DFT results

Formula, Space group, Case, Theory, Result
IrPtCuAl, F-43m, "Fe substituting for Pt, 1 in 8", r2SCAN, "near-Fermi-level density of states (DOS, window half-width ≈ 0.4 eV) 0.355 states/eV per atom; spin polarisation near the Fermi level -18.66 %; total spin magnetic moment of the cell 3.909 Bohr magnetons; maximum local spin moment 3.196 Bohr magnetons"
orthorhombic HfW₂TiO₈, "Cmm2, orthorhombic", "neutral Hf on the W site (Hf_W) (site 2 of 2), 24-atom host supercell", PBEsol, "near-Fermi-level density of states (DOS, window half-width ≈ 0.4 eV) 0.343 states/eV per atom"
tetragonal Sc₁₂TiIn₃, "P4/mmm, tetragonal", "neutral Ti on the Sc site (Ti_Sc) (site 3 of 5), 32-atom host supercell", BEEF-vdW, "near-Fermi-level density of states (DOS, window half-width ≈ 0.4 eV) 1.476 states/eV per atom"
tetragonal Sc₂ZrCo₃, "P4/mmm, tetragonal", "Ta dopant on a Sc site (Ta_Sc), 1/8 substitution", HSE06, "near-Fermi-level density of states (DOS, window half-width ≈ 0.4 eV) 0.374 states/eV per atom; spin polarisation near the Fermi level 29.49 %; maximum local spin moment 1.622 Bohr magnetons"
CuZnBi, F-43m, -, MGGAC, "near-Fermi-level density of states (DOS, window half-width ≈ 0.4 eV) 0.306 states/eV per atom"
cubic TiNbWAl, "F-43m, cubic", "neutral Ti on the W site (Ti_W), 32-atom host supercell", r2SCAN-L, "near-Fermi-level density of states (DOS, window half-width ≈ 0.4 eV) 0.695 states/eV per atom"
tetragonal Ti₃CuZn₂, "P4/mmm, tetragonal", -, optPBE-vdW, "near-Fermi-level density of states (DOS, window half-width ≈ 0.4 eV) 1.166 states/eV per atom"
rhombohedral Ir₃Zn₂, "R-3m, rhombohedral", "Hg dopant on a Zn site (Hg_Zn), 1/14 substitution", PBEsol, "near-Fermi-level density of states (DOS, window half-width ≈ 0.4 eV) 0.711 states/eV per atom"